Simulation summary

AlP(111)A (F-43m)/BaAgP(0001) (P6_3/mmc) heterojunction
functional: r2SCAN+rVV10 with HSE06 band edges
valence offset (film less substrate): -2.07 eV
conduction offset (film less substrate): -0.543 eV

R-3m NaYS2(0001) on P-3m1 Mg3Sb2(0001)
functional: r2SCAN+rVV10 with HSE06 band edges
valence offset (film less substrate): -3.07 eV
conduction offset (film less substrate): -0.404 eV

Mg3P2O8(011) (P2_1/c)/MoSe2(0001) (P6_3/mmc) heterojunction
functional: r2SCAN+rVV10 with HSE06 band edges
valence offset (film less substrate): -3.65 eV
conduction offset (film less substrate): 2.19 eV

YAlO3(001) (Pnma)/SiO2(10-10) (P3_221) heterojunction
functional: r2SCAN+rVV10 with HSE06 band edges
valence offset (film less substrate): 1.54 eV
conduction offset (film less substrate): 1.03 eV

MgH2(101) (P4_2/mnm)/Te2O5(001) (P2_1) heterojunction, lattice match 2
functional: r2SCAN+rVV10 with HSE06 band edges
valence offset (film less substrate): 0.631 eV
conduction offset (film less substrate): 2.18 eV

Fd-3m Y2Ti2O7(110) on F-43m InP(110)
functional: r2SCAN+rVV10 with HSE06 band edges
valence offset (film less substrate): -3.07 eV
conduction offset (film less substrate): 0.0454 eV

R-3m CaCN2(01-12) on Fm-3m LiF(100)
functional: r2SCAN+rVV10 with HSE06 band edges
valence offset (film less substrate): 4.17 eV
conduction offset (film less substrate): -2.83 eV

Ba2PbO4(001) (I4/mmm)/MgO(100) (Fm-3m) heterojunction
functional: r2SCAN+rVV10 with HSE06 band edges
valence offset (film less substrate): -0.0657 eV
conduction offset (film less substrate): -4.35 eV